First-principles data

We ran r²SCAN on La3Rh2Zn (P4/mmm) and found that its mean imaginary part of the interband dielectric function from 800 to 2500 nm is 40.